When monoclinic LaAg₂O₄ (space group C2/c) is calculated with r2SCAN shifted to the HSE06 gap, the calculated blueshift of the absorption onset from the bandgap is 0.09 eV, the threshold energy for direct absorption of 10 per micrometer is 1.76 eV, the α_direct at λ = 589 nm is 16 per μm and the theoretical maximum power conversion efficiency of a 0.5 μm thick solar cell from direct absorption is 25.9 %.
When CaAgScSe3 (space group Cmcm) is calculated with r2SCAN shifted to the HSE06 gap, the calculated blueshift of the absorption onset from the bandgap is 0.22 eV, the threshold energy for direct absorption of 10 per micrometer is 2.75 eV, the α_direct at λ = 589 nm is 2.5 per μm and the theoretical maximum power conversion efficiency of a 0.5 μm thick solar cell from direct absorption is 19.8 %.
When orthorhombic Na₂ZnPo₂ (space group Ibam) is calculated with r2SCAN+rVV10 shifted to the HSE06 gap, the calculated blueshift of the absorption onset from the bandgap is 0.05 eV, the threshold energy for direct absorption of 10 per micrometer is 2.37 eV, the α_direct at λ = 589 nm is 4.2 per μm and the theoretical maximum power conversion efficiency of a 0.5 μm thick solar cell from direct absorption is 28.3 %.
We ran r2SCAN+rVV10 shifted to the HSE06 gap on SrCuAlTe3 (space group P21/m) and found that its calculated blueshift of the absorption onset from the bandgap is 0.08 eV, its threshold energy for direct absorption of 10 per micrometer is 2.43 eV, its α_direct at λ = 589 nm is 4.9 per μm and its theoretical maximum power conversion efficiency of a 0.5 μm thick solar cell from direct absorption is 23.0 %.
We ran r2SCAN shifted to the HSE06 gap on monoclinic Ca₂CeHfAs₄ (space group P2/m) and found that its calculated blueshift of the absorption onset from the bandgap is 0.34 eV, its threshold energy for direct absorption of 10 per micrometer is 1.07 eV, its α_direct at λ = 589 nm is 46 per μm and its theoretical maximum power conversion efficiency of a 0.5 μm thick solar cell from direct absorption is 7.2 %.
We ran r2SCAN shifted to the HSE06 gap on tetragonal CePm₂PN₅ (space group I4/mcm) (remark: 4f levels left out) and found that its calculated blueshift of the absorption onset from the bandgap is 0.13 eV, its threshold energy for direct absorption of 10 per micrometer is 1.38 eV, its α_direct at λ = 589 nm is 40 per μm and its theoretical maximum power conversion efficiency of a 0.5 μm thick solar cell from direct absorption is 28.1 %.
We ran r2SCAN shifted to the HSE06 gap on monoclinic Ca₂ZnRhO₆ (space group C2/m) and found that its calculated blueshift of the absorption onset from the bandgap is 0.10 eV, its threshold energy for direct absorption of 10 per micrometer is 1.46 eV, its α_direct at λ = 589 nm is 51 per μm and its theoretical maximum power conversion efficiency of a 0.5 μm thick solar cell from direct absorption is 30.1 %.
When triclinic SeF (space group P1) is calculated with r2SCAN+rVV10 shifted to the HSE06 gap, the calculated blueshift of the absorption onset from the bandgap is 0.13 eV, the threshold energy for direct absorption of 10 per micrometer is 2.61 eV, the α_direct at λ = 589 nm is 0.00 per μm and the theoretical maximum power conversion efficiency of a 0.5 μm thick solar cell from direct absorption is 12.6 %.
When orthorhombic CaSc₂Te₄ (space group Imma) is calculated with r2SCAN+rVV10 shifted to the HSE06 gap, the calculated blueshift of the absorption onset from the bandgap is 0.76 eV, the threshold energy for direct absorption of 10 per micrometer is 2.14 eV, the α_direct at λ = 589 nm is 8.5 per μm and the theoretical maximum power conversion efficiency of a 0.5 μm thick solar cell from direct absorption is 18.2 %.
When tetragonal ordered Rb₁.₅K₀.₅Po (space group P4̄m2) is calculated with r2SCAN shifted to the HSE06 gap + SOC, the calculated blueshift of the absorption onset from the bandgap is 0.18 eV, the threshold energy for direct absorption of 10 per micrometer is 2.82 eV, the α_direct at λ = 589 nm is 4.6 per μm and the theoretical maximum power conversion efficiency of a 0.5 μm thick solar cell from direct absorption is 23.8 %.
We ran r2SCAN+rVV10 shifted to the HSE06 gap on monoclinic Na₃Y₂USe₆ (space group C2/m) and found that its calculated blueshift of the absorption onset from the bandgap is 0.08 eV, its threshold energy for direct absorption of 10 per micrometer is 1.68 eV, its α_direct at λ = 589 nm is 3.3 per μm and its theoretical maximum power conversion efficiency of a 0.5 μm thick solar cell from direct absorption is 28.9 %.
We ran r2SCAN shifted to the HSE06 gap + SOC on monoclinic AgBi₂Se₃Cl (space group P2₁/m) and found that its calculated blueshift of the absorption onset from the bandgap is 0.24 eV, its threshold energy for direct absorption of 10 per micrometer is 1.52 eV, its α_direct at λ = 589 nm is 34 per μm and its theoretical maximum power conversion efficiency of a 0.5 μm thick solar cell from direct absorption is 23.0 %.